First-principles data

Task: estimate the DFT-PBEsol result for InB₂P₃ (R3).
Answer: hole effective mass (harmonic mean over directions) 0.337 m0

Q: What does DFT-PBE give for K2TaBiO6 (P4/mmm)?
A: The elastic stiffness constant C44 is 70.97 GPa, the Poisson's ratio (Hill) is 0.184, the longitudinal sound speed in the polycrystalline material is 5.950 km/s, the speed of sound (shear waves, polycrystal) is 3.704 km/s and the Debye temperature Θ_D from the average sound velocity is 502.5 K.